First-principles data

Task: estimate the HSE result for AgCuAu₂S₈ (#3) (remark: doubtful: two programs disagree under PBEsol).
Answer: computed energy band gap 0.98 eV

Task: estimate the HSE result for Li(Au) (site 1 of 2) in BiAg₃Au₄ (#51) (1/16 substitution).
Answer: electronic density of states near the Fermi level (within about 0.4 eV) 0.234 states/eV per atom